{"formula": "Pd9GaSn2", "sg": "I4mm", "case": "interstitial S", "xc": "r²SCAN", "remark": "with the framework broken", "binding energy of a single interstitial S atom [eV]": -1.33}
{"formula": "A15 Nb3Si", "sg": "Pm-3n, cubic", "case": "S(i) center", "xc": "r²SCAN", "remark": "with the framework broken", "binding energy of a single interstitial S atom [eV]": -0.78}
{"formula": "cubic Fe3Pd", "sg": "Fm-3m, cubic", "case": "S(i) center", "xc": "r²SCAN", "binding energy of a single interstitial S atom [eV]": -2.14, "volume occupied by a single inserted S atom [Å3]": 20.4, "difference in total cell magnetic moment (with minus without one interstitial S atom) [μ_B]": -1.46}
{"formula": "tetragonal Hf3Ir", "sg": "I-42m, tetragonal", "case": "S(i) center", "xc": "r²SCAN", "binding energy of a single interstitial S atom [eV]": 1.75, "volume occupied by a single inserted S atom [Å3]": 15.0, "difference in total cell magnetic moment (with minus without one interstitial S atom) [μ_B]": -3.43}
{"formula": "orthorhombic Sc3RhO", "sg": "Cmcm, orthorhombic", "case": "S(i) center", "xc": "r²SCAN", "remark": "with one O atom pushed out of its site, with the framework broken", "binding energy of a single interstitial S atom [eV]": 2.11}
{"formula": "orthorhombic BiIn2Te3", "sg": "Immm, orthorhombic", "case": "S(i) center", "xc": "r2SCAN+rVV10", "binding energy of a single interstitial S atom [eV]": -0.89, "volume occupied by a single inserted S atom [Å3]": 37.1, "difference in total cell magnetic moment (with minus without one interstitial S atom) [μ_B]": 0.00}
{"formula": "orthorhombic IrGe", "sg": "Pnma, orthorhombic", "case": "S(i) center", "xc": "r²SCAN", "binding energy of a single interstitial S atom [eV]": -1.89, "volume occupied by a single inserted S atom [Å3]": 19.7, "difference in total cell magnetic moment (with minus without one interstitial S atom) [μ_B]": 0.00}
{"formula": "tetragonal Ta5Si3", "case": "S(i) center", "xc": "r²SCAN", "binding energy of a single interstitial S atom [eV]": -3.28, "volume occupied by a single inserted S atom [Å3]": 19.9, "difference in total cell magnetic moment (with minus without one interstitial S atom) [μ_B]": 0.00}
{"formula": "orthorhombic BaNiGe", "sg": "Pnma, orthorhombic", "case": "S(i) center", "xc": "r²SCAN", "binding energy of a single interstitial S atom [eV]": 1.45, "volume occupied by a single inserted S atom [Å3]": 25.9, "difference in total cell magnetic moment (with minus without one interstitial S atom) [μ_B]": 0.00}
{"formula": "orthorhombic Zr2TiN", "sg": "Immm, orthorhombic", "case": "S(i) center", "xc": "r²SCAN", "binding energy of a single interstitial S atom [eV]": 2.31, "volume occupied by a single inserted S atom [Å3]": 13.5, "difference in total cell magnetic moment (with minus without one interstitial S atom) [μ_B]": 0.00}
{"formula": "Fe5SiB2", "sg": "I4/mcm", "case": "interstitial S", "xc": "r²SCAN", "binding energy of a single interstitial S atom [eV]": -3.45, "volume occupied by a single inserted S atom [Å3]": 14.9, "difference in total cell magnetic moment (with minus without one interstitial S atom) [μ_B]": -1.02}
{"formula": "Zr2InN MAX phase", "case": "S(i) center", "xc": "r²SCAN", "binding energy of a single interstitial S atom [eV]": -1.46, "volume occupied by a single inserted S atom [Å3]": 18.2, "difference in total cell magnetic moment (with minus without one interstitial S atom) [μ_B]": 0.00}
{"formula": "L12 Ni3Ge", "case": "S(i) center", "xc": "r²SCAN", "binding energy of a single interstitial S atom [eV]": -3.06, "volume occupied by a single inserted S atom [Å3]": 23.6, "difference in total cell magnetic moment (with minus without one interstitial S atom) [μ_B]": -1.53}
{"formula": "Ni8GeSi7", "sg": "P-1", "case": "interstitial S", "xc": "r²SCAN", "remark": "sensitive to the k-mesh, with the framework broken", "binding energy of a single interstitial S atom [eV]": -3.04}
{"formula": "monoclinic Ti2V2C3", "sg": "C2/m, monoclinic", "case": "S(i) center", "xc": "r²SCAN", "binding energy of a single interstitial S atom [eV]": 0.03, "volume occupied by a single inserted S atom [Å3]": 11.7, "difference in total cell magnetic moment (with minus without one interstitial S atom) [μ_B]": 0.00}
{"formula": "monoclinic Pd2Pt8Zn", "sg": "C2/m, monoclinic", "case": "S(i) center", "xc": "r²SCAN", "binding energy of a single interstitial S atom [eV]": -1.64, "volume occupied by a single inserted S atom [Å3]": 19.5, "difference in total cell magnetic moment (with minus without one interstitial S atom) [μ_B]": 0.00}
{"formula": "monoclinic Ta4Nb2C5", "sg": "C2/m, monoclinic", "case": "S(i) center", "xc": "r²SCAN", "binding energy of a single interstitial S atom [eV]": -1.09, "volume occupied by a single inserted S atom [Å3]": 13.2, "difference in total cell magnetic moment (with minus without one interstitial S atom) [μ_B]": 0.00}